compound; symmetry; case; method; remark; result; expt.
alpha-quartz SiO2; -; Ir dopant on a Si site, overall spin moment 0 μB when the defect charge is +1, 1 μB when it is 0, metastable arrangement when it is 0; DFT-r2SCAN; this method missed its lab check; "(+1/0) charge transition level above the VBM 1.82 eV; (+1/0) charge transition level below the CBM 4.79 eV"; -
P_Se point defect in unsupported puckered 2D SnSe; -; -; r2SCAN+rVV10; "a shallow level, mostly set by the cell's size; depends on the cell's size; such values missed their lab check"; "(0/−1) charge transition level above the VBM 0.29 eV; (0/−1) charge transition level below the CBM 1.10 eV; CTL (0/-1) w.r.t. vacuum -4.37 eV"; -
C adsorbed on free-standing single-layer InSe; -; -; rev-vdW-DF2; "the same atoms are lower as another defect; such values missed their lab check"; "(0/−1) charge transition level above the VBM 1.58 eV; (0/−1) charge transition level below the CBM -0.12 eV; CTL (0/-1) w.r.t. vacuum -4.57 eV"; -
monoclinic HfO2; P21/c; Bi on Hf's site, in its lowest form at each charge; DFT-HSE06; not checked against measurements; "(+1/−1) charge transition level above the VBM 2.03 eV; dε(+1/-1)/dP, referenced to the VBM 29 meV/GPa; pressure coefficient of the energy separation from the (+1/-1) level up to the CBM -28 meV/GPa"; -
YAl3N4; Cm, no. 8; B dopant on an Y site, ordered alloy; DFT-HSE06; the host's gap may be too narrow; "(+2/0) charge transition level above the VBM 1.10 eV; (+2/0) charge transition level below the CBM 2.64 eV"; -
vacancy of Sb beside a vacancy of Sb in free-standing monolayer antimonene (buckled honeycomb); -; -; rev-vdW-DF2; such values missed their lab check; "(0/−1) charge transition level above the VBM 1.29 eV; (0/−1) charge transition level below the CBM -0.07 eV; CTL (0/-1) w.r.t. vacuum -3.66 eV"; -
ordered Hf0.5Zr0.5O2; P2_1, no. 4; Ta dopant on a Zr site, ordered alloy; DD-RSH-CAM; "spin-orbit coupling matters here, and is left out; less sure for a partly filled d or f shell; this method missed its lab check"; "(+1/0) charge transition level above the VBM 5.27 eV; (+1/0) charge transition level below the CBM 1.47 eV; (0/−1) charge transition level above the VBM 5.72 eV; (0/−1) charge transition level below the CBM 1.02 eV"; -
wurtzite CdS; -; N dopant on a S site; DD-RSH-CAM; this method missed its lab check; "(+3/+2) charge transition level above the VBM 0.53 eV; (+3/+2) charge transition level below the CBM 2.28 eV; (0/−1) charge transition level above the VBM 1.17 eV; (0/−1) charge transition level below the CBM 1.64 eV"; -
diamond cubic Si; Fd-3m; interstitial Hf, in its lowest form at each charge; DFT-HSE06; the spin is unsure; "(+2/+1) charge transition level above the VBM 0.34 eV; dε(+2/+1)/dP, referenced to the VBM -15 meV/GPa; pressure coefficient of the energy separation from the (+2/+1) level up to the CBM -3 meV/GPa"; Si (Fd-3m): defect level above the valence band = 0.32 eV (for Hf, double donor, interstitial, activation energy)
hexagonal La2O3; -; O vacancy defect, charge-state-specific ground-state geometry; DFT-r2SCAN; not checked against measurements; "(+1/0) charge transition level above the VBM 3.49 eV; dε(+1/0)/dP, referenced to the VBM 14 meV/GPa; pressure coefficient of the energy separation from the (+1/0) level up to the CBM -12 meV/GPa"; -
zinc-blende GaP; -; H dopant on a P site; DFT-HSE06; -; "(+2/0) charge transition level above the VBM 0.79 eV; (+2/0) charge transition level below the CBM 1.47 eV"; -
cubic BN; -; interstitial Cl; G0W0 from r2SCAN + r2SCAN relaxation energies; "a lower state may be missing; not converged with the cell's size; the host's gap may be too narrow; not checked against measurements"; (0/−1) charge transition level above the VBM 4.83 eV; -